{"compound": "CoNi2Pb", "space_group": "P4/mmm", "method": "SevenNet-l3i5 (machine-learned potential)", "shear modulus (Hill average) [GPa]": 52.20, "Young's modulus (Hill average) [GPa]": 138.9, "elastic constant C11 [GPa]": 184.8, "elastic constant C12 [GPa]": 111.1, "elastic constant C13 [GPa]": 108.8, "elastic constant C33 [GPa]": 202.7}
{"compound": "Y2Pt10Cd3Ga", "space_group": "Amm2", "method": "PET-OMat-S (machine-learned potential)", "formation energy [eV per atom]": -0.66}
{"compound": "Sc4SnTe3", "space_group": "Pm-3m", "method": "r²SCAN", "bulk modulus [GPa]": 68}
{"compound": "Cd4MgS4Te", "space_group": "Imm2", "method": "PBEsol", "density [g/cm³]": 4.663, "mean distance to the nearest neighbour [Å]": 2.539, "lattice constant a [Å]": 4.224, "lattice constant b [Å]": 4.224, "lattice constant c [Å]": 29.13, "mean distance from the Mg site to its 4 nearest neighbours [Å]": 2.462}
{"compound": "HfZrN2O", "space_group": "I4mm", "method": "MS-B86bl", "remark": "doubtful", "mean electron effective mass [electron masses]": 0.34}
{"compound": "MgTiRh4Zn2", "space_group": "P4/mmm", "method": "PET-OMAD-S (machine-learned potential)", "elastic constant C44 [GPa]": 98.70, "Poisson's ratio (Hill average)": 0.305, "longitudinal speed of sound in a polycrystal [km/s]": 5.452, "transverse speed of sound in a polycrystal [km/s]": 2.889, "elastic Debye temperature [K]": 402.2}
{"compound": "fcc argon", "system": "at 2 GPa", "method": "rVV10", "volume [Å³ per atom]": 27.9}
{"compound": "MgZn5S6", "space_group": "C222", "method": "r²SCAN", "longest distance from Mg to its first shell of neighbours [Å]": 2.421}
{"compound": "TiMoCo6", "space_group": "Fm-3m", "method": "PET-OMat-S (machine-learned potential)", "longitudinal speed of sound in a polycrystal [km/s]": 6.295, "transverse speed of sound in a polycrystal [km/s]": 3.611, "elastic Debye temperature [K]": 530.2}
{"compound": "FeCu7", "space_group": "Fm-3m", "method": "HSE06", "remark": "not the ground state", "bulk modulus [GPa]": 106}
{"compound": "Sr4HgPb2", "space_group": "R-3m", "method": "PBEsol", "volume [Å³ per atom]": 36.5}
{"compound": "Ga2Sc3N5", "space_group": "C2/m", "method": "PBEsol", "mean electron effective mass [electron masses]": 0.46}